First-principles data

Within r2SCAN, LiAlSnF8 (P-1) is found to have an average volume per atom of 14.4 Å³/atom. L12 Ni3Pt (Pm-3m) was studied in r2SCAN, where its total magnetic moment per atom equals 0.72 μ_B/atom. Measurements on it find a saturation moment per atom of 0.415 μB (Cu3Au type, 0 K, ordered state). monoclinic Rb$_{3}$GdSc$_{2}$O$_{6}$ (C2/m, #12) was studied in HSE06, where its ΔE$_{f}$ equals -2.71 eV atom⁻¹. Within the study of a defect (r2SCAN, along one configuration coordinate), Li on Zn's site in CuZn14Al9V8N32 (P1) is found to have a room-temperature linewidth of the acceptor emission band of 0.36 eV and a HR factor of the defect of 3.2.